Calculated properties

Compound, Space group, Case, Theory, Remark, log10 of the vacancy concentration per host atom required to trap 50% of the F at 100 °C, log10 of the vacancy concentration per host atom required to trap 50% of the F at 400 °C, log10 of the vacancy concentration per host atom required to trap 50% of the F at 800 °C
TaSi2, "P6222, no. 180", F at a vacancy trap on the Ta sublattice, RPBE on rescaled r2SCAN geometries, not checked against measurements, -32.8, -18.5, -11.9
Al3Sc, "Pm-3m, no. 221", F at a vacancy trap on the Al sublattice, PBEsol on rescaled r2SCAN geometries, not checked against measurements, -16.7, -9.5, -6.1